First-principles data

Q: What does GGA-PBEsol give for Ni$_6$CoMn in P4/mmm, no. 123 (biaxially strained by +1.6% in the (001) plane, cell otherwise fixed)?
A: The D(E) averaged from about 0.2 eV below to about 0.2 eV above E$_F$ is 1.191 states/eV per atom, the spin polarisation of the electronic states near the Fermi level is -63.91 %, the maximum site-projected spin moment is 3.311 μ_B and the average in-plane stress (σ$_{xx}$ + σ$_{yy}$)/2 (tensile > 0) is 6.766 GPa.